Simulation summary

[PBE+U] PrBi2O4I in P4/mmm, at 4 GPa: magnetization M = 0.2 μB/atom
[optB88-vdW] Al3Sc5N8 in P2/m, monoclinic, Pm atomic arrangement with 54% mixed pairs: me* = 0.26 m_e